Computed values

compound	space group	system	method	remark	result
diffusion of the pair of substitutional In and a vacancy on Ni sites along the Σ3 (112)[1-10] symmetric tilt grain boundary in CsCl-type NiAl	-	-	r2SCAN	not checked against measurements; a path might leave an antisite behind; a lower path may exist	energy barrier to migration along [1-10] 2.62 eV; energy barrier to migration along [11-1] 3.37 eV; migration barrier along the easiest direction, referenced to bulk -0.12 eV; migration barrier in the easiest direction minus the bulk's, plus the segregation energy -1.26 eV
interstitial B transport along the Σ3 (111)[1-10] symmetric tilt grain boundary of CsCl-prototype RhAl	-	-	PBEsol	not checked against measurements	energy barrier to migration along [1-10] 1.63 eV; energy barrier to migration along [11-2] 1.63 eV; migration barrier along the easiest direction, referenced to bulk 1.07 eV; migration barrier in the easiest direction minus the bulk's, plus the segregation energy -2.25 eV
NNb	P-6m2	Pd diffusing interstitially	PBEsol on r2SCAN geometries	not checked against measurements	migration barrier within the (001) plane 1.97 eV; upper bound on the 3D migration barrier 2.54 eV; solution energy at the highest saddle point, relative to bulk Pd 13.07 eV
CNTi2	I4_1/amd	Ta diffusing interstitially, an ordered alloy	optB86b-vdW on r2SCAN geometries	not checked against measurements	activation energy for migration in the [100] direction 2.15 eV; upper bound on the 3D migration barrier 2.90 eV; solution energy at the highest saddle point, relative to bulk Ta 10.89 eV
N5Ta4	I4/m	Sn diffusing interstitially	RPBE on r2SCAN geometries	not checked against measurements	activation energy for migration in the [001] direction 4.62 eV; upper bound on the 3D migration barrier 5.06 eV; solution energy at the highest saddle point, relative to bulk Sn 10.18 eV
W	Pm-3n	La diffusion by exchange with a vacancy, on W's site, paired with a vacancy of W	r2SCAN	not checked against measurements	activation energy for migration in the [010] direction 5.57 eV; upper bound on the 3D migration barrier 6.09 eV; maximum saddle-point energy of the dopant-moving jumps, with the lowest dopant–vacancy pair as zero 5.57 eV; vacancy–solute binding energy, positive for attraction 4.01 eV
NTa	P-62m	Re diffusing interstitially	PBEsol on r2SCAN geometries	not checked against measurements	activation energy for migration in the [001] direction 2.24 eV; barrier to long-range 3D migration 3.03 eV
CNb	Fm-3m	Ga diffusion by exchange with a vacancy, on C's site, paired with a vacancy of C	RPBE on r2SCAN geometries	not checked against measurements; the ideal crystal is unstable in this method; activation energies built on it missed their lab check	barrier to long-range 3D migration 2.59 eV; maximum saddle-point energy of the dopant-moving jumps, with the lowest dopant–vacancy pair as zero 2.59 eV
TiSi	Pnma	Sn migration by the vacancy mechanism, on Si's site, paired with a vacancy of Si, axes b < c < a	PBEsol on r2SCAN geometries	not checked against measurements; activation energies built on it missed their lab check	activation energy for migration in the [100] direction 3.52 eV; upper bound on the 3D migration barrier 3.73 eV; maximum saddle-point energy of the dopant-moving jumps, with the lowest dopant–vacancy pair as zero 2.81 eV
Zr	P6_3/mmc	Bi diffusion by exchange with a vacancy, on Zr's site, paired with a vacancy of Zr	PBEsol on r2SCAN geometries	not checked against measurements	migration barrier within the (001) plane 0.76 eV; upper bound on the 3D migration barrier 0.92 eV; maximum saddle-point energy of the dopant-moving jumps, with the lowest dopant–vacancy pair as zero 0.76 eV; vacancy–solute binding energy, positive for attraction 0.25 eV
Mo3Si	Pm-3n	In diffusing interstitially	RPBE on r2SCAN geometries	not checked against measurements	barrier to long-range 3D migration 2.76 eV; solution energy at the highest saddle point, relative to bulk In 10.33 eV
NbSi2	P6222	Cu migration by the vacancy mechanism, on Si's site, paired with a vacancy of Si	RPBE on r2SCAN geometries	not checked against measurements; activation energies built on it missed their lab check	activation energy for migration in the [001] direction 0.72 eV; upper bound on the 3D migration barrier 0.96 eV; maximum saddle-point energy of the dopant-moving jumps, with the lowest dopant–vacancy pair as zero 0.72 eV
diffusion of the interstitial O along the metastable form of the coincidence interface of Al3Sc(111) with N-terminated wurtzite AlN(000-1)	-	matched at 4:13 surface cells, rotated by 13.9°, AlN strained by 3.2% and 3.2%	RPBE	the same calculation in r2SCAN missed its lab check; an idealized interface; the clean interface may be only metastable	energy barrier to migration along [10-1] 1.20 eV; energy barrier to migration along [-12-1] 1.20 eV; migration barrier along the easiest direction, referenced to bulk 0.68 eV; migration barrier in the easiest direction minus the bulk's, plus the segregation energy -1.23 eV
c-AsB	-	Ti diffusing interstitially, path: the lowest for long-range travel, charge 0	HSE06	not checked against measurements	migration energy barrier 2.96 eV; migration volume (positive if pressure raises the barrier) 7.2 Å3; lowest slope of migration energy vs. tensile biaxial strain in the (001) plane among hop orientations -147 meV/%; maximum ∂Em/∂ε_biax over orientations, (001) plane, tensile strain positive -65 meV/%; minimum strain derivative of the migration barrier over orientations, uniaxial stress along [110] (tensile strain positive) -186 meV/%; (∂Em/∂ε)_max over orientations, uniaxial stress along [110], tension positive 69 meV/%
CW2	P-31m	Zn diffusing interstitially	optB86b-vdW on r2SCAN geometries	not checked against measurements	migration barrier within the (001) plane 1.60 eV; barrier to long-range 3D migration 2.90 eV; solution energy at the highest saddle point, relative to bulk Zn 5.62 eV
BN	F-43m	Br migration by the interstitial mechanism, path: the lowest for long-range travel, charge -1	r2SCAN	not checked against measurements	migration energy barrier 4.23 eV
B2Hf	P6/mmm	Rh diffusion by exchange with a vacancy, on Hf's site, paired with a vacancy of Hf	PBEsol on r2SCAN geometries	not checked against measurements; activation energies built on it missed their lab check	migration barrier within the (001) plane 5.17 eV; upper bound on the 3D migration barrier 8.70 eV; maximum saddle-point energy of the dopant-moving jumps, with the lowest dopant–vacancy pair as zero 2.60 eV
CoSi2	Fm-3m	Ga migration by the interstitial mechanism	optB86b-vdW on r2SCAN geometries	not checked against measurements; a lower, disordered structure isn't counted	migration barrier within the (010) plane 2.73 eV; barrier to long-range 3D migration 2.82 eV; solution energy at the highest saddle point, relative to bulk Ga 4.51 eV
diffusion of the interstitial N along the (112)[1-10] symmetric tilt grain boundary in θ-CuAl2	-	-	PBEsol	not checked against measurements; some host atoms leave their sites in the lowest form	energy barrier to migration along [1-10] 1.72 eV; energy barrier to migration along [11-1] 1.72 eV; migration barrier along the easiest direction, referenced to bulk 0.17 eV; migration barrier in the easiest direction minus the bulk's, plus the segregation energy 0.04 eV
Al3Ru2	I4/mmm	Ti diffusion by exchange with a vacancy, on Ru's site, paired with a vacancy of Ru	RPBE on r2SCAN geometries	not checked against measurements; a structure wasn't relaxed in its final electronic state; an upper bound; activation energies built on it missed their lab check	migration barrier within the (001) plane 2.86 eV; upper bound on the 3D migration barrier 7.55 eV; maximum saddle-point energy of the dopant-moving jumps, with the lowest dopant–vacancy pair as zero 1.69 eV
N2TaTi	I4_1/amd	N-vacancy-assisted migration of N-site Pt, an ordered alloy	r2SCAN	not checked against measurements; activation energies built on it missed their lab check	activation energy for migration in the [010] direction 2.71 eV; upper bound on the 3D migration barrier 2.82 eV; maximum saddle-point energy of the dopant-moving jumps, with the lowest dopant–vacancy pair as zero 1.97 eV
Al3Ni2	P-3m1	Rh diffusion by exchange with a vacancy, on Al's site, paired with a vacancy of Al	RPBE on r2SCAN geometries	not checked against measurements; activation energies built on it missed their lab check	migration barrier within the (001) plane 1.28 eV; upper bound on the 3D migration barrier 1.43 eV; maximum saddle-point energy of the dopant-moving jumps, with the lowest dopant–vacancy pair as zero 1.28 eV
Pd2Si	P-62m	Bi diffusion by exchange with a vacancy, on Pd's site, paired with a vacancy of Pd	r2SCAN	not checked against measurements; activation energies built on it missed their lab check	migration barrier within the (001) plane 1.32 eV; upper bound on the 3D migration barrier 2.63 eV; maximum saddle-point energy of the dopant-moving jumps, with the lowest dopant–vacancy pair as zero 1.32 eV
Nb	Im-3m	Li diffusing interstitially	RPBE on r2SCAN geometries	not checked against measurements; too small to resolve in some methods; activation energies built on it missed their lab check	barrier to long-range 3D migration 0.01 eV
O4SiZr	I4_1/amd	Br diffusing interstitially, path: the lowest for long-range travel along one line, charge +1	PBEsol	not checked against measurements	migration energy barrier 0.32 eV
MoC	P-6m2	Cd migration by the vacancy mechanism, on C's site, paired with a vacancy of C	r2SCAN	not checked against measurements; an upper bound; activation energies built on it missed their lab check	migration barrier within the (001) plane 2.62 eV; upper bound on the 3D migration barrier 4.34 eV; maximum saddle-point energy of the dopant-moving jumps, with the lowest dopant–vacancy pair as zero 1.60 eV
IrAl	Pm-3m	Ru migration by the vacancy mechanism, on Ir's site, paired with a vacancy of Ir	PBEsol on r2SCAN geometries	not checked against measurements; an upper bound; activation energies built on it missed their lab check	barrier to long-range 3D migration 5.12 eV; maximum saddle-point energy of the dopant-moving jumps, with the lowest dopant–vacancy pair as zero 5.12 eV
Ta2N	P-31m	Ga migration by the interstitial mechanism	r2SCAN	not checked against measurements	migration barrier within the (001) plane 1.75 eV; barrier to long-range 3D migration 3.04 eV; solution energy at the highest saddle point, relative to bulk Ga 7.21 eV; energy of the true interstitial relative to the lowest-energy configuration, in which it occupies a host site 0.35 eV; activation energy for migration as a true interstitial, with no stop on a host atom's site 1.41 eV
ZB InP	-	In-vacancy-assisted migration of In-site Hf, path: the lowest for long-range travel, charge -2	PBEsol	-	migration energy barrier 1.43 eV
AlRu	Pm-3m	Y diffusion by exchange with a vacancy, on Al's site, paired with a vacancy of Al	optB86b-vdW on r2SCAN geometries	not checked against measurements; a structure wasn't relaxed in its final electronic state; an upper bound; activation energies built on it missed their lab check	barrier to long-range 3D migration 3.32 eV; maximum saddle-point energy of the dopant-moving jumps, with the lowest dopant–vacancy pair as zero 2.45 eV
Ni3Si	Pm-3m	Rh diffusion by exchange with a vacancy, on Ni's site, paired with a vacancy of Ni	optB86b-vdW on r2SCAN geometries	not checked against measurements; an upper bound; activation energies built on it missed their lab check	barrier to long-range 3D migration 1.09 eV; maximum saddle-point energy of the dopant-moving jumps, with the lowest dopant–vacancy pair as zero 0.95 eV
CaF2	Fm-3m	Ca-vacancy-assisted migration of Ca-site Be, path: the lowest for long-range travel, charge -2	r2SCAN	not checked against measurements	migration energy barrier 1.70 eV; migration volume (positive if pressure raises the barrier) 8.5 Å3; lowest slope of migration energy vs. tensile biaxial strain in the (001) plane among hop orientations -169 meV/%; maximum ∂Em/∂ε_biax over orientations, (001) plane, tensile strain positive 36 meV/%; minimum strain derivative of the migration barrier over orientations, uniaxial stress along [110] (tensile strain positive) -73 meV/%; (∂Em/∂ε)_max over orientations, uniaxial stress along [110], tension positive 65 meV/%